DFT results

r²SCAN, quasi-harmonic to first order run on Li4ZnGa2 (Cmcm) finished: average linear CTE at 300 K (r2SCAN) = 29.6 ppm/K, r2SCAN Grüneisen parameter γ at 300 K = 1.39, α_V B_T (300 K, r²SCAN) = 3.46 MPa/K